Calculated properties

HSE06 on r2SCAN geometries gives a Ga atom (bonded to 5 O; 2.52 Å from the defect) at interstitial H (charge +1; as a hydroxyl; nearest metals Zn at 2.5 Å, Ga at 2.5 Å, In at 2.6 Å, In at 3.4 Å and In at 3.4 Å) in a-InGaZnO4 (remark: such values missed their lab check; a learned potential made the glass) a quadrupole coupling C_Q of ⁷¹Ga of -6.5 MHz.
HSE06 on r2SCAN geometries predicts that a Ga atom (bonded to 5 O at 1.87 to 2.32 Å) in amorphous In-Ga oxide (In:Ga = 2:1) (defect-free, quenched sample 2) (remark: such values missed their lab check; a learned potential made the glass) has a quadrupole coupling C_Q of ⁷¹Ga of 23.0 MHz.
HSE06 on r2SCAN geometries predicts that a Ga atom (bonded to 4 O at 1.82 to 1.87 Å) (the lower in coupling of 2 such) in amorphous multicomponent oxide with In, Ga and Zn cations in a mole ratio of 2:2:1 (defect-free, quenched sample 8) (remark: such values missed their lab check; a learned potential made the glass) has a quadrupole coupling C_Q of ⁷¹Ga of 17.9 MHz.
HSE06 on r2SCAN geometries gives a Ga atom (bonded to 4 O; 3.64 Å from the defect) at an O vacancy holding one H (charge +1; as H on metal; the missing O was bonded to 4 Ga; nearest metals Ga at 1.8 Å, Ga at 2.1 Å, Ga at 2.2 Å, Ga at 2.3 Å and Ga at 3.4 Å) in a-Ga2O3 (remark: such values missed their lab check; a learned potential made the glass) a quadrupole coupling C_Q of ⁷¹Ga of -18.0 MHz.
HSE06 on r2SCAN geometries predicts that a Ga atom (bonded to 4 O at 1.76 to 1.87 Å) in amorphous Ga-Zn oxide (Ga:Zn = 2:1) (defect-free, quenched sample 1) (remark: such values missed their lab check; a learned potential made the glass; the sign means little, as η is near 1) has a quadrupole coupling C_Q of ⁷¹Ga of -20.4 MHz.
r2SCAN meta-GGA gives a Ga atom (bonded to 4 O; 2.67 Å from the defect) at an O vacancy holding two H (charge +2; as one H on metal and a hydroxyl; the missing O was bonded to 2 In and 1 Ga; nearest metals Ga at 1.9 Å, In at 2.1 Å, In at 2.2 Å, Ga at 3.2 Å and Ga at 3.2 Å) in amorphous multicomponent oxide with In, Ga and Zn cations in a mole ratio of 1:3:2 (remark: such values missed their lab check; a learned potential made the glass) a quadrupole coupling C_Q of ⁷¹Ga of 18.1 MHz and a field-gradient asymmetry η of 0.48.
HSE06 on r2SCAN geometries predicts that a Ga atom (bonded to 5 O at 1.86 to 2.11 Å) in amorphous Ga-Zn oxide (Ga:Zn = 1:1) (defect-free, quenched sample 2) (remark: such values missed their lab check; a learned potential made the glass) has a quadrupole coupling C_Q of ⁷¹Ga of -15.9 MHz.
r2SCAN meta-GGA gives a Ga atom (bonded to 5 O; 3.73 Å from the defect) at an O vacancy holding one H (charge -1; as H on metal; the missing O was bonded to 2 Ga and 2 Zn; nearest metals Ga at 1.3 Å, Zn at 1.8 Å, Zn at 2.0 Å, Zn at 3.1 Å and Ga at 3.6 Å) in amorphous multicomponent oxide with In, Ga and Zn cations in a mole ratio of 1:3:6 (remark: such values missed their lab check; a learned potential made the glass; metals trap two of the electrons, and in HSE06 such forms are almost never as stable as charge +1; includes a lasting rearrangement of the glass) a quadrupole coupling C_Q of ⁷¹Ga of 8.3 MHz and a field-gradient asymmetry η of 0.61.
HSE06 on r2SCAN geometries gives a Ga atom (bonded to 4 O; to 5 O without the defect; 3.98 Å from the defect) at an O vacancy (charge 0; the missing O was bonded to 2 In and 1 Zn; nearest metals In at 2.0 Å, Zn at 2.1 Å, In at 2.6 Å, In at 2.7 Å and Ga at 3.4 Å) in amorphous multicomponent oxide with In, Ga and Zn cations in a mole ratio of 3:1:1 (remark: such values missed their lab check; a learned potential made the glass; it may ionize in a larger cell; the sign means little, as η is near 1) a quadrupole coupling C_Q of ⁷¹Ga of 13.9 MHz.
HSE06 on r2SCAN geometries gives a Ga atom (bonded to 4 O at 1.85 to 1.88 Å) in amorphous In-Ga-O with In:Ga = 1:5 (defect-free, quenched sample 2) (remark: such values missed their lab check; a learned potential made the glass) a quadrupole coupling C_Q of ⁷¹Ga of 13.4 MHz.